Simulation summary

At the DFT (PBEsol) level, K3O4F (I4/mmm) shows a lowest zone-centre optic mode frequency (negative when imaginary) of 45.51 cm-1.
At the DFT (r2SCAN) level, Mo1 O6 W1 (#160) shows a lowest zone-centre optic mode frequency (negative when imaginary) of -52.11 cm-1.
At the hybrid DFT (HSE06) level, Cu1 In1 (#194) (+3% [1-100] uniaxial strain, lateral dimensions fixed) shows a lowest zone-centre optic mode frequency (negative when imaginary) of 89.58 cm-1.
According to DFT (r2SCAN), Be1 Mg2 S3 (#9) has a lowest zone-centre optic mode frequency (negative when imaginary) of 101.5 cm-1, an average high-frequency dielectric constant of 4.156 and a mean long-wavelength refractive index of 2.039.
According to MACE-MPA-0 (machine-learned potential), Ga2 O7 Si2 (#227) has a lowest zone-centre optic mode frequency (negative when imaginary) of -137.0 cm-1.
According to DFT (r2SCAN), Al2 P4 Si1 Zn1 (#121) has a lowest zone-centre optic mode frequency (negative when imaginary) of 124.8 cm-1.
According to GFN1-xTB (tight binding), Ga4 N5 Sc1 (#87) has a lowest zone-centre optic mode frequency (negative when imaginary) of 127.9 cm-1.
At the DFT (r2SCAN) level, Cs4RbCuO2Te (P4/mmm) shows a lowest zone-centre optic mode frequency (negative when imaginary) of 28.97 cm-1.
According to MACE-MPA-0 (machine-learned potential), Pt5Li (C2/m) has a lowest zone-centre optic mode frequency (negative when imaginary) of 61.38 cm-1.
According to DFT (r2SCAN), Pd3 W1 (#139) (at a pressure of 5 GPa) has a lowest zone-centre optic mode frequency (negative when imaginary) of 126.7 cm-1.
According to hybrid DFT (HSE06), TaMo5 (P-3m1) has a lowest zone-centre optic mode frequency (negative when imaginary) of 175.4 cm-1.
At the DFT (PBEsol) level, La2 Sc1 Sn2 (#71) shows a lowest zone-centre optic mode frequency (negative when imaginary) of 65.67 cm-1, a dimensionless electron–phonon coupling λ<sub>el</sub>-ph of 0.238 and a conduction-electron mean free path at 300 K of 4.705 nm.
According to DFT (r2SCAN), Rb2AgAsF6 (Fm-3m) (on the lattice of Rb2NaAsF6) has a lowest zone-centre optic mode frequency (negative when imaginary) of -66.47 cm-1, an average high-frequency dielectric constant of 2.990, a mean long-wavelength refractive index of 1.729 and a n<sub>e</sub> − n<sub>o</sub> of 0.000.
At the PET-OMat-S (machine-learned potential) level, TiP-type molybdenum monocarbide shows a lowest zone-centre optic mode frequency (negative when imaginary) of 121.7 cm-1.
According to PET-OMat-S (machine-learned potential), Mn2Co3Tl (Cmmm) (on the lattice of Mn2Co3Al) has a lowest zone-centre optic mode frequency (negative when imaginary) of 91.47 cm-1.
At the DFT (r2SCAN) level, strontium titanium trioxide (#161) shows a lowest zone-centre optic mode frequency (negative when imaginary) of 25.40 cm-1, an average high-frequency dielectric constant of 5.489, a mean long-wavelength refractive index of 2.343 and a n<sub>e</sub> − n<sub>o</sub> of -0.030. Measurements on SrTiO3 (Pm-3m) find a refractive index of 2.49 (average index, visible). Measurements on SrTiO3 (perovskite, Pm-3m) find an electronic permittivity of 5.2. Measurements on SrTiO3 (phase not stated) find a size of the birefringence of 0.001 (single crystal, 99% 18O-substituted, ferroelectric, approximate low-temperature maximum, zero field, rotating analyzer).
According to DFT (r2SCAN), Ag1 K5 O2 S1 (#123) has a lowest zone-centre optic mode frequency (negative when imaginary) of 52.25 cm-1.
According to DFT (r2SCAN), Ge2 Hf1 O8 Ti1 (#8) has a lowest zone-centre optic mode frequency (negative when imaginary) of 101.1 cm-1.
According to DFT (PBEsol), CsIrTe2 (R-3m) (+0.75% uniaxial strain along [0001]) has a lowest zone-centre optic mode frequency (negative when imaginary) of 50.79 cm-1.
According to SevenNet-l3i5 (machine-learned potential), CoBiS (Pmn21) (+2.25% biaxial strain in the (010) plane) has a lowest zone-centre optic mode frequency (negative when imaginary) of 60.69 cm-1.
At the DFT (r2SCAN) level, Hg6 S5 Se1 (#157) shows a lowest zone-centre optic mode frequency (negative when imaginary) of 21.11 cm-1.
At the hybrid DFT (HSE06) level, Ag2 Cl3 Cs1 (#71) shows a lowest zone-centre optic mode frequency (negative when imaginary) of 32.52 cm-1.
According to DFT (r2SCAN), Cu1 In1 O3 S1 Sr2 (#129) has a lowest zone-centre optic mode frequency (negative when imaginary) of -32.85 cm-1.
At the EAM (force field) level, Pd3AgCu2 (P-3m1) shows a lowest zone-centre optic mode frequency (negative when imaginary) of 42.96 cm-1.